Calculated properties

DFT-PBEsol predicts that Sr2MgSe3 [No. 71] has a refractive index at 193 nm of 1.932, a k at 193 nm of 1.976 and a zero-frequency electronic refractive index (directional average) of 2.440. DFT-PBEsol gives CsKMgSe2 [No. 119] a refractive index at 193 nm of 1.431, a k at 193 nm of 1.286 and a zero-frequency electronic refractive index (directional average) of 2.129. DFT-PBEsol gives Li2TiF6 [No. 225] a refractive index at 193 nm of 1.309, a k at 193 nm of 0.465, a zero-frequency electronic refractive index (directional average) of 1.532 and an optical anisotropy Δn (n_e − n_o) of 0.000. DFT-PBEsol gives YAgF4 [No. 123] a refractive index at 193 nm of 1.920, a k at 193 nm of 0.259, a zero-frequency electronic refractive index (directional average) of 1.665 and an optical anisotropy Δn (n_e − n_o) of 0.007.